Task: estimate the HSE06 result for ordered In0.375Al0.625As (space group P-4).
Answer: enthalpy of formation -0.51 eV atom⁻¹

Q: What does r²SCAN+rVV10 give for CuMnOSe (space group P2/c)?
A: The enthalpy of formation is -1.00 eV atom⁻¹.